Zn-doped 3C-SiC (F-43m) with 3.12% of the C sites substituted (1.5×10²¹ cm⁻³), periodically doped with neutral impurities, r2SCAN cell parameters from before doping, excluding SOC | LAK on r2SCAN geometries (remark: not checked against measurements; the valence band edge is ill-defined) | calculated mean energy of the majority-spin Zn p level in the gap (above the valence band edge) 1.20 eV | calculated bottom of the majority-spin Zn p level in the gap (above the valence band edge) 0.89 eV | calculated top of the majority-spin Zn p level in the gap (above the valence band edge) 1.46 eV | filling of the majority-spin Zn p level in the gap 100 % | share on Zn of the majority-spin Zn p level in the gap 29 %